r2SCAN gives interstitial Ar (Ar_i) diffusion in orthorhombic ZrSi2 [Cmcm, orthorhombic] (at rest Ar takes a site of Si and pushes that atom out, at the highest saddle for diffusion along [100], Ar next to 3 Zr and 8 Si, host Si displaced off the lattice sites) a minimum Ar-Zr distance of 2.59 Å, a minimum Ar-Si distance of 2.67 Å and a distance from Ar to the nearest ideal Si lattice site (vacant) of 0.85 Å.